DFT results

Formula, Case, Theory, Remark, Intensity-weighted mean harmonic frequency [cm-1], Anharmonic vibrational frequency in the Morse approximation [cm-1], Harmonic frequency with H replaced by D [cm-1]
(101) surface of α-cristobalite SiO₂ with 4.9 Q³ silanols/nm², "band of the antisymmetric C-H stretch of CH3 bonded to Si (6 modes per cell) at the reacting site before the step O-SiMe3* + WF6 → O-WF5* + SiMe3F (earlier: SiMe3(NMe2) binds at O-H and loses NMe2 as HNMe2), simulation cell of 1.6 nm²", r2SCAN+rVV10, such values missed their lab check in r2SCAN+rVV10, 3094, 2968, 2288